DFT results

crystal, symmetry, system, functional, remark, result
4H-silicon carbide, -, "substitutional vanadium impurity at the Si site adjacent to F in an interstitial position, 4H polytype, charge -2, spin 1, on the hexagonal site of Si, about Cs symmetry, nucleus: V with 1 F at 1.92 Å and 4 C at 2.03 to 2.09 Å, part of the defect and with the most spin", PBEsol on HSE06 geometries, -, local spin population from Voronoi analysis 1.653 electrons
F segregated to the coincidence interface between Ir(111) and N-terminated wurtzite AlN(000-1), -, "most stable interstitial site, one solute atom per 0.77 nm², matched at 4:3 surface cells, rotated by 30°, AlN strained by 1% and 1%", r2SCAN, "not checked against measurements; an idealized interface, with no sites tried inside the AlN", "solute binding energy relative to a substitutional site in bulk Ir, negative if bound -3.34 eV"
CH3CHI on Rh(111) with 1.9 preadsorbed MeCp ligands per nm², -, supercell area of 1.57 nm², rev-vdW-DF2, an adsorbed state may be short-lived, adsorbate net charge from Bader charge analysis -0.04 e; change in work function due to adsorption -0.14 eV; maximum harmonic vibrational wavenumber of the adsorbate 3023 cm^-1
rhodium silicide, "Pnma, No. 62", "vacancy-mediated migration of Zr, substitutional on the Rh site, paired with a Rh vacancy, b < a < c setting", RPBE on r2SCAN geometries, not checked against measurements; may not be converged with the cell's size; the host rearranges differently round the pair and the lone vacancy, solute–vacancy binding energy (positive = attractive) 0.38 eV
amorphous ternary oxide containing gallium and zinc in a mole ratio of 1 to 5, -, "Ga atom (bonded to 5 O; to 4 O without the defect; 2.63 Å from the defect) at interstitial H (charge -1; as a hydroxyl; nearest metals Zn at 2.4 Å, Zn at 2.4 Å, Zn at 2.5 Å, Ga at 2.6 Å and Zn at 2.8 Å)", r2SCAN, "not checked against measurements; a learned potential made the glass; metals trap two of the electrons, and in HSE06 such forms are almost never as stable as charge +1; without the cell's charged background, about 0.2 eV higher per unit of positive charge; with the core hole its sign may differ", "initial-state Ga 1s core-level binding energy shift relative to the Ga average in the defect-free film 0.30 eV; Ga 1s binding energy shift in the initial-state approximation, relative to the same atom without the defect -0.16 eV"
H-covered Ge(001)-2×1, -, "reaction GeCl4(g) + H* → GeCl3* + HCl(g) (exchange with a surface group; the two bonds swap partners) at a surface Sn atom next to Ge, 2.56 nm² cell", rev-vdW-DF2//r2SCAN+rVV10, not checked against measurements, ΔE_rxn from the separated reactants to the separated products -0.64 eV
polar orthorhombic hafnium oxide, "Pca21, No. 29", "substitutional Mg impurity at the Hf site adjacent to a substitutional Ta impurity at the Hf site, charge -2, spin 1/2, about C1 symmetry, nucleus: Hf with 7 O at 1.98 to 2.27 Å, 3.88 Å from the atom with the most spin", HSE06, hardly checked against measurements for such a metal; the electron may be partly the host's own; the isotropic part lacks core polarization, ¹⁷⁷Hf A-tensor eigenvalue of smallest magnitude 5.57 MHz; intermediate-magnitude principal value of the ¹⁷⁷Hf hyperfine tensor 5.66 MHz; ¹⁷⁷Hf A-tensor eigenvalue of largest magnitude 7.08 MHz
"interstitial C near the polar-face SiO2/4H-SiC interfaces, model 3", -, "4.9 Å past interface 1 into amorphous SiO2 on the 4H-SiC(0001) Si face, bonds to 1 O and 1 Si when charged +2, to 1 O and 2 Si when charged -1", TASK, one site in one model; one charge is only metastable; includes a wider rearrangement of the stack; the same calculation in HSE06 missed its lab check, +1/0 trap level above the valence band edge of 4H-SiC -0.44 eV
bare Ta(110), -, "C atom (in C4F2; bonded to 2 C, and to 3 Ta of the surface) of reacted hexafluorobutadiene (split into 4 × F (on Ta) and C4F2 (on Ta)), coverage 0.81 per nm²", r2SCAN+rVV10, other products may be lower, C-C bond length (min) 1.42 Å; upper end of the C–C bond-length range 1.44 Å; closest C–Ta contact distance to the surface 2.21 Å; d_max(C–Ta_surf) 2.31 Å; height h above the top non-H atom of the adsorbate-free slab 1.5 Å
short-circuited capacitor of tetragonal P4mm PbTiO3(001) with Co-terminated CoAl(001) electrodes, -, "16 cation planes thick, ending in TiO2 below and PbO above, CsCl-type CoAl strained to fit the film, abrupt single-domain model, at the bottom electrode", RPBE on r2SCAN+rVV10 geometries, "the same calculation in r2SCAN+rVV10 missed its lab check; carriers spilled into the film in r2SCAN+rVV10, so barriers and fields reflect a pinned band edge, not the interface; sensitive to spin; includes any change in the interface's bonding", change in the interfacial barrier E_C − E_F on ferroelectric switching (P away from minus toward the electrode) 1.07 eV
added Ru atom in a-ZrSiO4, -, "q = -1, E_F = E_g/2 above the VBM, average of the lowest-energy sites of all cells", DD-PBE0 on r2SCAN geometries, not checked against measurements; a learned potential made the glass, solution energy relative to an isolated Ru atom -0.32 eV
ceria (CeO2), "Fm-3m, No. 225", "substitutional Mn impurity at the Ce site, using elemental reference phases for the atomic chemical potentials", HSE06, a hybrid suits this metal reservoir poorly; not checked against measurements, formation energy for E_F in the middle of the band gap 7.72 eV; lowest-formation-energy charge state at midgap -1 e; defect formation energy of the +3 charge state for E_F at the valence band edge 5.84 eV; defect formation energy of the +2 charge state for E_F at the valence band edge 6.07 eV; defect formation energy of the +1 charge state for E_F at the valence band edge 6.92 eV; defect formation energy of the -1 charge state for E_F at the valence band edge 9.54 eV
CH2NH(ads) → CH2(ads) + NH(ads) on mixed-terminated (Si/Ti) Ti5Si3(0001), -, -, RPBE//rev-vdW-DF2, not checked against measurements; the program warned about an electronic state, reaction energy with each species adsorbed separately -1.49 eV
Si3Ge (P-4m2) doped with antimony to 3.8×10²⁰ cm⁻³ (1.04% of the silicon sites), -, "ordered-alloy crystal, periodically repeated neutral dopant, C2v site next to 2 Si and 2 Ge, fixed undoped r2SCAN cell", r2SCAN, "not checked against measurements; another form is close in energy, and other methods may prefer it; rough, as the carriers share unlike valleys", average linear lattice strain if the cell were allowed to relax 0.126 %; strain along the c axis if the cell were allowed to relax 0.206 %; stress-free strain perpendicular to c 0.086 %; linear lattice strain per unit dopant concentration 3.35 Å³; calculated strain-induced band-gap shift (dopant lattice strain only) 0.002 eV
missing Al atom near the interface of an Al2O3 film on Al0.25Ga0.75N(0001), -, "3.4-Å depth in Al0.25Ga0.75N relative to interface 1, (0001) (Ga-polar) Al0.25Ga0.75N face adjoining Al2O3, bonded to 4 N atoms", r2SCAN, one site in one model; one charge is only metastable; the defect moves or rebonds away from this site; the same calculation in HSE06 missed its lab check, "ε(+4/+3) − E_VBM, Al0.25Ga0.75N -0.47 eV"
the sublimation Al2(C9H14N2)2(Me)2(s) → Al2(C9H14N2)2(Me)2(g) (C9H14N2 has SMILES CC(C)(C)[N-]Cc1ccc[n-]1), -, "molecular crystal, space group C2/c, 4 formula units per primitive cell", PBE0-D4//rev-vdW-DF2, the same calculation in rev-vdW-DF2 missed its lab check on differences between like compounds, "ΔE_sub (static, no vibrations) 141.6 kJ mol⁻¹; sublimation enthalpy at 298 K from the static energy with a −2RT correction 136.6 kJ mol⁻¹; D4 vdW part of the vibrationless sublimation energy 135.9 kJ mol⁻¹"